Simulation summary

Q: What does GGA-PBEsol give for RP-phase Ca2HfO4 (stress-free, space group Pbca, the ideal Ruddlesden-Popper cell's axes a ≤ b, single domain at 0 K and fixed strain)?
A: The static permittivity along a is 20.9, the static permittivity along b is 20.9 and the static permittivity along c is 14.5.

Q: What does r2SCAN+rVV10 with PBEsol's Born charges and ε∞ give for GeO2 in the anatase structure (stress-free, space group I41/amd, the ideal anatase cell's axes a ≤ b, single domain at 0 K and fixed strain) (remark: this method missed its lab check)?
A: The static permittivity along a is 12.2, the static permittivity along b is 12.2 and the static permittivity along c is 8.05.

Task: estimate the r2SCAN+rVV10 with PBEsol's Born charges and ε∞ result for perovskite KTaO3 (stress-free, space group Pm-3m, pseudocubic axes a ≤ b ≤ c, single domain at 0 K and fixed strain) (remark: this method missed its lab check; the soft mode is very sensitive to the pseudopotentials).
Answer: static permittivity along a 218, static permittivity along b 228 and static permittivity along c 228

Q: What does r2SCAN+rVV10 with its own Born charges and ε∞ give for perovskite SrTiO3:Hf (1 Hf_Ti per 4 f.u.) (P1 phase, (001) film epitaxially constrained to the SrMoO3 lattice, pseudocubic axes a ≤ b, single domain at constant strain and 0 K) (remark: this method missed its lab check; for one orientation of the dopants; the cell is polar, so this may be a frozen ferroelectric's response; omits the quantum motion that keeps real SrTiO3 non-polar)?
A: The static permittivity along a is 75.4, the static permittivity along b is 80.2 and the static permittivity along c is 51.0.

Task: estimate the GGA-PBEsol result for Ruddlesden-Popper Sr3Ti2O7 (stress-free, space group I4/mmm, the ideal Ruddlesden-Popper cell's axes a ≤ b, single domain at 0 K and fixed strain) (remark: the same calculation in r2SCAN+rVV10 missed its lab check).
Answer: static permittivity along a 193, static permittivity along b 193 and static permittivity along c 29.4

Task: estimate the GGA-PBEsol result for perovskite-structured AgTaO3 (R-3c, fully optimized at zero pressure, pseudocubic axes ordered a ≤ b ≤ c, single-domain fixed-cell response at 0 K) (remark: the same calculation in r2SCAN+rVV10 missed its lab check; the soft mode is very sensitive to the pseudopotentials).
Answer: static permittivity along a 346, static permittivity along b 346 and static permittivity along c 356

Q: What does LDA give for perovskite-structured LaInO3 (single-domain Pnma phase at 0 K, lattice fixed at its stress-free parameters, a ≤ b ≤ c in pseudocubic notation)?
A: The static permittivity along a is 28.6, the static permittivity along b is 22.7 and the static permittivity along c is 22.7.

Q: What does r2SCAN+rVV10 with PBEsol's Born charges and ε∞ give for perovskite-structured PbTiO3 (P4mm, fully optimized at zero pressure, pseudocubic axes ordered a ≤ b ≤ c, single-domain fixed-cell response at 0 K) (remark: this method missed its lab check; functionals give different forms of the perovskite cell; the cell is polar, so this may be a frozen ferroelectric's response)?
A: The static permittivity along a is 90.9, the static permittivity along b is 90.9 and the static permittivity along c is 23.5.

Q: What does r2SCAN+rVV10 with PBEsol's Born charges and ε∞ give for perovskite-structured NdInO3 (single-domain Pnma phase at 0 K, lattice fixed at its stress-free parameters, a ≤ b ≤ c in pseudocubic notation)?
A: The static permittivity along a is 23.6, the static permittivity along b is 19.6 and the static permittivity along c is 19.6.

Task: estimate the r2SCAN+rVV10 with its own Born charges and ε∞ result for rutile-phase TiO2 with 3 substitutional Sn on the Ti sublattice per 8-formula-unit supercell (one quasi-random cell, stress-free, space group Imm2, the ideal rutile cell's axes a ≤ b, single domain at 0 K and fixed strain) (remark: this method missed its lab check; functionals give different space groups; the cell is polar, so this may be a frozen ferroelectric's response; undoped rutile TiO2 comes out much too soft).
Answer: static permittivity along a 46.7, static permittivity along b 46.7 and static permittivity along c 40.3

Task: estimate the r2SCAN+rVV10 with its own Born charges and ε∞ result for perovskite CaZrO3 (stress-free, space group Pnma, pseudocubic axes a ≤ b ≤ c, single domain at 0 K and fixed strain).
Answer: static permittivity along a 48.9, static permittivity along b 28.0 and static permittivity along c 28.0

Task: estimate the r2SCAN+rVV10 with its own Born charges and ε∞ result for rutile-type TiO2 ((001)-oriented film with 25% of the coherent strain on WO2, I-4 symmetry, axes of the ideal rutile cell, a ≤ b, monodomain at 0 K and fixed strain) (remark: this method missed its lab check; its symmetry isn't settled; undoped rutile TiO2 comes out much too soft).
Answer: static permittivity along a 164, static permittivity along b 164 and static permittivity along c 300